Calculated properties

formula, space group, case, lab value, method, result
BiRbF4, I4_1/amd, -, BiRbF4 (Fm-3m): density 6.3 g/cm³, r²SCAN, mass density 5.90 g/cm3; energy above the convex hull of competing phases 53 meV atom⁻¹
AuPdBa2, Fm-3m, (111) surface, -, r²SCAN, surface energy σ 0.55 J/m2
Zr3Mg2, P-3m1, face: (0 0 1), -, "a learned potential, on slabs that it relaxed and DFT didn't", "average surface energy of the equilibrium crystal shape from slabs relaxed with a machine-learned potential rather than DFT 1.26 J/m2; relative area of the predominant {hkl} family on the equilibrium crystal shape (ECS), from MLIP-optimized slabs without DFT reoptimization 33 %; equilibrium morphology flatness from MLFF-optimised slabs without DFT re-optimisation 1.45; equilibrium morphology elongation (slabs optimised with an ML potential, not with DFT) 1; equilibrium morphology sphericity (slabs optimised by ML potential, not by DFT) 0.92; area fraction of {001} facets in the Wulff shape (MLIP-relaxed slabs, no DFT relaxation) 33 %"
artroeite (PbAlO2H2F3), -, -, -, r²SCAN, r2SCAN electronic dielectric constant 2.86